Compound & Case & Functional & Remark & Initial-state part of the N 1s shift (relative to N bonded to 2 C and Hf in gaseous HfCp(NMe2)3, a mean over 3 such atoms, after adding the adsorbate-free surface's work function) [eV] \\
\hline
(111)-oriented TiN with O on every N site of the next growth layer and H attached to one of every three such O atoms & N atom (in C11H24HfN3, which has no bond to the surface; bonded to H, 2 C and Hf; donating 2 H bonds to O) of reacted HfCp(NMe2)3 (turned into C11H24HfN3 (with H from the slab, with no bond to the surface)), adsorbed at a surface density of 0.62 × 10¹⁴ per cm² & r2SCAN ΔSCF on r2SCAN+rVV10 geometries & not checked against measurements; an idealized termination; other products may be lower & 3.13 \\